DFT results

With AM05, we obtain for MgSc2HfO6 (R3, #146) an enthalpy of formation of -3.31 eV atom⁻¹.